First-principles data

compound  symmetry  method  net magnetic moment μ [μB/atom]
Zn₃Bi₂Te₆  No. 157  r2SCAN+D4  0.00
NiCsBr₃  No. 194  r2SCAN  0.00
FeBa₂F₆  No. 139  r2SCAN  0.00
Au3In  I4/mmm  r2SCAN  0.00